crystal, space group, case, functional, remark, result
pristine (10-10) facet of Ru, -, "ordered monolayer of the amine C12H27N (R-NH2 → RNH2*, R = dodecyl)", BEEF-vdW on rev-vdW-DF2 geometries, this kind of calculation missed its lab check, packing density with the lowest energy per molecule (out of 3.49 and 4.36) 4.36 molecules/nm²
bare TiN(100), -, "Br atom (bonded to Ti of the surface; one of 2 alike) of reacted Br2 (split into 2 × Br (on Ti)), coverage 0.86 per nm²", PBEsol ΔSCF on r2SCAN+rVV10 geometries, not checked against measurements; other products may be lower, "core-level Br 3d5/2 binding-energy shift (relative to Br bonded to Br in gaseous Br2, after adding the adsorbate-free surface's work function) -6.23 eV"
ordered Hf0.5Zr0.5O2, Pc, "tantalum incorporated on the hafnium sublattice, M_tot = 2 μ_B at q = -1, M_tot = 1 μ_B at q = -2", DD-r2SCAN, one charge is never the lowest (negative U); such values missed their lab check, "relaxation energy (charge -1, from the geometry of charge -2) 1.68 eV; Huang Rhys factor (charge -1, from the geometry of charge -2) 66; effective phonon energy (charge -1, along the -1/-2 configuration coordinate) 22 meV; effective phonon energy (charge -2, along the -1/-2 configuration coordinate) 23 meV"
"anatase TiO2 (101) (bulk I41/amd, free-standing slab, 6 cation layers)", -, "2×1 cell, bare, doped with 2 N for O and 1 O vacancy per 39 Å² cell, dopants in the outermost cation layer", LDA on r2SCAN+rVV10 geometries, the same calculation in r2SCAN+rVV10 missed its lab check, segregation energy from the film's middle (negative if favorable) -0.130 eV per N
In_As near the HfO2/InAs(001) interface with In termination of the InAs, -, "5.0 Å into the InAs from interface 2, the lower cation-terminated (001) face of InAs against HfO2, at a site bonded to 4 In", HSE06, one site in one model, "net spin moment (charge state -2) 0.00 μB; length of the In atom's shortest bond, to In (charge state -2) 2.668 Å; intrinsic atomic orbital (IAO) charge of the In atom (charge state -2) -0.39 e"
monoclinic ZrO2, P2_1/c, "pair made of germanium incorporated on the zirconium sublattice and germanium incorporated on the zirconium sublattice, charge +1, spin 1/2, about Ci symmetry, nucleus: O with 3 Zr at 2.09 to 2.19 Å, 2.5 Å from the atom with the most spin, mean of 2 alike", DD-PBE0 on HSE06 geometries, -, isotropic ¹⁷O hyperfine coupling a -5.15 MHz; axial ¹⁷O hyperfine coupling b (A∥ = a + 2b) -2.91 MHz; quadrupole coupling eQVzz/h of ¹⁷O -1.24 MHz; net spin on the atom (in its Voronoi cell) 0.015 electrons
amorphous In-Ga-Zn oxide (In:Ga:Zn = 1:4:1), -, "Ga atom (neighbours O at 1.84, 1.86, 1.88 and 1.89 Å; nearest metal Ga at 3.14 Å; 4.95 Å from the defect) at an O vacancy with one H 3.0 Å away (charge 0; as a hydroxyl; the missing O was bonded to 1 In and 2 Ga; the metals nearest to the vacant site are Ga at 1.4 Å, In at 1.7 Å, Ga at 1.7 Å, Ga at 3.3 Å and Ga at 3.4 Å)", HSE06 on r2SCAN geometries, not checked against measurements; a learned potential made the glass; it may ionize in a larger cell; this method's Ga and In couplings were 30 to 70% too small in two measured radicals; the isotropic part lacks core polarization, isotropic ⁶⁹Ga hyperfine coupling 208 MHz; principal ⁶⁹Ga hyperfine value (smallest in size) 203 MHz; principal ⁶⁹Ga hyperfine value (middle in size) 203 MHz; principal ⁶⁹Ga hyperfine value (largest in size) 217 MHz
In-Zn-O in the amorphous phase (In:Zn at. ratio 1:3), -, "O atom (bonded to 2 In and 2 Zn at 2.02 to 2.24 Å), pristine structure from quench run 6", r2SCAN with semicore states, such values missed their lab check; a learned potential made the glass, quadrupole coupling C_Q of ¹⁷O 1.97 MHz
m-HfO2, -, "pair made of silicon incorporated on the hafnium sublattice and an oxygen vacancy, O site with 3 Hf ligands, mean bond length 2.08 Å, net spin moment 0 μB when the charge is -2 and 1 μB when it is -3, metastable geometry at charge -3", HISS, "a lower electronic state was found; it has rearranged away from the named sites; one charge is never the lowest (negative U); such barriers missed their lab check, and real ones can be far lower", classical capture barrier from the configuration-coordinate curves (electron capture at charge -2) 0.11 eV; Marcus capture barrier (electron capture at charge -2) 0.12 eV
amorphous Ga-Zn-O (Ga:Zn = 1:1) containing one interstitial O2 molecule, -, mean over near-void sites, HSE06, "a learned potential made the glass; not checked against measurements, and a related check on crystals missed", transition level below conduction band (0/-2) 0.95 eV; transition level below conduction band (0/-1) 0.98 eV; transition level below conduction band (-1/-2) 0.92 eV
aqueous half-reaction [TeOF3(OH)2]⁻ + 2 H⁺ + 2 e⁻ ⇌ [TeF3(OH)2]⁻ + H2O, -, -, ωB97M-V/SMD//B3LYP-D4 with no outer waters, this method missed its lab check; the method's mean absolute error on like measurements is 0.49 V, standard reduction potential vs SHE 1.18 V
gas-phase dissociative ionization e⁻ + LaCl3(SMe2) → LaCl2(SMe2)⁺ + Cl + 2 e⁻, -, -, CCSD(T)//ωB97X-D3(BJ), not checked against measurements, thermochemical threshold energy at 0 K 10.62 eV
initially bare Si-Co-Si-trilayer-terminated CoSi2(111) after adsorption of 8.2 I per nm², -, "removal of one surface atom as SiI4(g), periodic surface cell, 1.10 nm² in area", rev-vdW-DF2//r2SCAN+rVV10, not checked against measurements; an upper bound, "removal energy (at the easiest site found, with any ligands taken from the surface) 3.00 eV"
cubic OsAl, Pm-3m, "iron incorporated on the aluminum sublattice, chemical-potential range limited by precipitation of the pure elements or by vacancies forming spontaneously, without other compounds as competing phases", RPBE on r2SCAN geometries, not checked against measurements, "solution energy (Os-rich, Fe from bulk Fe) 0.15 eV; solution energy (Al-rich, Fe from bulk Fe) 0.88 eV"
adsorbate-free α-Al2O3(1-102), -, "etch step *OH + *OH → *O + H2O(g) (H2O forming from OH and a neighbouring OH; once the site has reacted with 2 HBr), simulation box with 1.22 nm² in-plane area", r2SCAN+rVV10, -, "O-H distance at the transition state (a bond that the reaction forms) 1.14 Å; O-H distance at the transition state (a bond that the reaction breaks) 1.37 Å; O-Al distance at the transition state (a bond that the reaction breaks, shortest of 3) 1.86 Å; O-Al distance at the transition state (a bond that the reaction breaks, longest of 3) 2.91 Å; lower bound on the transition state's imaginary frequency 698 cm-1"
N2O on Ir(111) with 1.9 preadsorbed MeCp ligands per nm², -, slab area 1.61 × 10⁻¹⁴ cm² per cell, rev-vdW-DF2, this method missed its lab check on clean surfaces; the clean surface's cell may differ in width, change in adsorption energy from the clean surface (positive if weaker) -0.29 eV
"amorphous Si2N2O surface terminated with 1.7 NH2, 3.4 OH and 3.4 NH groups per nm²", -, "band of the Si-O stretch of OH bonded to Si (the higher in wavenumber of 2 such; 3 modes per cell), computational cell 1.2 nm² in area", PBEsol, "not checked against measurements; one small patch, and a learned potential made the glass", "infrared intensity (per cell, field normal to the surface) 130 km/mol"
orthorhombic TiSi2, Cmcm, "vacancy-mediated platinum diffusion, replacing silicon, paired with a silicon vacancy, with a < c < b", RPBE on r2SCAN geometries, the same calculation in r2SCAN missed its lab check, activation energy of diffusion at a fixed vacancy concentration 1.46 eV
(101)-oriented alpha-cristobalite SiO2 with 4.9 Q3 Si-OH surface sites per nm², -, "band of the symmetric Si-C stretch of CH3 bonded to Si (mixed with the symmetric Si-O stretch of O bonded to two Si; one mode per cell) at the reacting site before the step O-SiMe3* + ZrCl4 → O-ZrCl3* + SiMe3Cl (earlier: SiMe3(NMe2) binds at O-H and loses NMe2 as HNMe2), computational cell 1.6 nm² in area", PBEsol, "not checked against measurements; less sure, as it couples to atoms that were held", "infrared intensity (per cell, field normal to the surface) 5.0 km/mol"
a-InGaZnO (In:Ga:Zn = 4:2:3), -, "O atom (neighbours Ga at 1.93 Å (which has 3 O), Zn at 2.06 Å (5 O), In at 2.11 Å (6 O), In at 2.30 Å (6 O); 3.07 Å from the defect) at an O vacancy (charge 0; the missing O was bonded to 1 In, 1 Ga and 1 Zn; nearest metals Ga at 1.7 Å, Zn at 1.9 Å, In at 2.4 Å, Zn at 3.0 Å and Zn at 3.5 Å), 1 eV broadening, energies calibrated against the measured ZnO peak", r2SCAN with half a core hole, not checked against measurements; a learned potential made the glass, peak cross-section of the O K-edge absorption (1st of 2 peaks) 1.05 Mb; peak cross-section of the O K-edge absorption (2nd of 2 peaks) 1.03 Mb
a-InGaZnO (In:Ga:Zn = 1:3:2), -, "O atom (bonded to 1 Ga and 4 Zn; to 4 Zn without the defect; 2.89 Å from the defect) at interstitial H (charge -1; as H on metal; nearest metals In at 1.9 Å, Ga at 1.9 Å, Zn at 2.0 Å, Ga at 3.1 Å and Ga at 3.3 Å)", HSE06 on r2SCAN geometries, "such values missed their lab check; a learned potential made the glass; usually not the lowest form at this charge; the sign means little, as η is near 1", quadrupole coupling C_Q of ¹⁷O 2.25 MHz
beta-Si3N4, -, "pair made of hafnium incorporated on the silicon sublattice and the oxygen interstitial, most favourable atomic arrangement for each defect charge", HSE06, not checked against measurements, lowest principal value of the elastic dipole (positive if it expands the crystal) (charge 0) 16.6 eV; middle principal value of the elastic dipole (positive if it expands the crystal) (charge 0) 22.7 eV; highest principal value of the elastic dipole (positive if it expands the crystal) (charge 0) 29.5 eV
substitutional B at the Σ5 (210)[001] symmetric tilt grain boundary in diamond-structure Si, -, "substituting for Si 1.9 Å from the boundary plane, charge state 0, 1 solute per 0.99 nm²", r2SCAN, "not checked against measurements; a carrier is delocalized, so it depends on the cell's size", segregation energy from a substitutional site in bulk Si (negative if bound) -0.12 eV
cubic NiSi2, Fm-3m, "vacancy-mediated platinum diffusion, occupying the Si lattice site, associated with a missing Si atom", r2SCAN, "not checked against measurements; a lower, disordered structure isn't counted; an upper bound; activation energies built on it missed their lab check", migration barrier (in all three dimensions) 1.91 eV; top of the highest hop in which the guest moves (above the lowest guest-vacancy pair) 1.28 eV
amorphous InGaZnO4 with a surface OH density of 6.9 nm⁻², -, "band of the Al-Cl stretch of Cl bonded to Al (one mode per cell) at the reacting site after the step O-AlCl2* + H2O → O-AlCl(OH)* + HCl (earlier: AlCl3 monomer binds at O-H and loses Cl as HCl), computational cell 1.2 nm² in area", r2SCAN+rVV10, "one small patch, and a learned potential made the glass; noisy force constants; the product may have lower forms", Cartesian force constant between the bond's two atoms (along the bond) 13.2 eV/Å²; share of the named motion in the band 59 %
pristine rhodium (111) substrate, -, "surface Rh atom (bonded to 9 Rh, and to Cl of the adsorbate; 0.1 Å above the adsorbate-free surface's top heavy atom; one of 2 alike) beside intact adsorbed GaCl3, θ = 1.01 nm⁻²", RPBE ΔSCF on r2SCAN+rVV10 geometries, "its lab check passed, but had no case like this; at best metastable, as a reacted form is lower", "core-level Rh 3d5/2 binding energy (from the Fermi level, calibrated to one measured line) 307.01 eV; core-level Rh 3d5/2 binding-energy shift (relative to the substrate's own line) -0.21 eV"
In-Zn-O in the amorphous phase (In:Zn at. ratio 1:2), -, "In atom (bonded to 6 O; 3.78 Å from the defect) at interstitial H (charge -1; as H on metal; nearest metals Zn at 1.9 Å, In at 1.9 Å, Zn at 1.9 Å, Zn at 3.2 Å and Zn at 3.2 Å)", r2SCAN, "not checked against measurements; a learned potential made the glass; usually not the lowest form at this charge; includes a lasting rearrangement of the glass; without the cell's charged background, about 0.2 eV higher per unit of positive charge; with the core hole its sign may differ", initial-state In 1s binding-energy shift (relative to its element's mean in the defect-free film) -0.32 eV; initial-state In 1s binding-energy shift (relative to the same atom without the defect) -0.18 eV
B4 ZnO, -, "molybdenum incorporated on the zinc sublattice, M_tot = 1 μ_B at q = +3, M_tot = 2 μ_B at q = +2", HSE06, -, transition level above valence band (+3/+2) 1.10 eV; transition level below conduction band (+3/+2) 1.44 eV
polar orthorhombic (Pca21) Hf0.5Zr0.5O2 with Be on 3.12% of the cation sites and compensating vacancies on 1.56% of the O sites, -, "(001) film at -2% biaxial strain, one quasi-random Zr16Hf15BeO63 cell, uniform polarization reversal through the tetragonal structure", r2SCAN, the same calculation in r2SCAN+rVV10 missed its lab check; real films switch at far lower fields, intrinsic coercive field from the path's steepest slope (forward) 14.5 MV/cm; intrinsic coercive field from the path's steepest slope (backward) 8.5 MV/cm
the gas-phase ion-pair formation e⁻ + Co(NH2)(iPr-amd) → Co(NH2)⁻ + iPr-amd⁺ (rearranged) + e⁻, -, "iPr-amd: N,N'-diisopropylacetamidinato", r2SCAN-D4//ωB97X-D3(BJ), not checked against measurements, thermochemical threshold energy at 0 K 8.59 eV
cubic C, Fd-3m, "S substituting for C at the 30° Shockley partial, Burgers vector 1/6⟨112⟩, line along ⟨110⟩, glide plane (111), core structure: glide set, with its core atoms paired along the line, one defect per 10.1 Å of line", r2SCAN, not checked against measurements, "transition level above the bulk valence band (+2/+1, at the core) 0.17 eV; transition level above the bulk valence band (+1/0, at the core) 1.31 eV; transition level above the bulk valence band (0/-1, at the core) 3.93 eV; transition level above the bulk valence band (+2/+1, in the bulk) 1.87 eV; transition level above the bulk valence band (+1/0, in the bulk) 3.18 eV"
the reaction Mo(N(CH3)2)4* → Mo(CH3NCH2)(N(CH3)2)3* + H* on Si-terminated tetragonal MoSi2(112) precovered with 19.4 Mo per nm², -, 1.65 nm² cell, RPBE//rev-vdW-DF2, -, activation barrier from the adsorbed reactant 0.49 eV; energy of the transition state relative to the gas-phase reactant -1.54 eV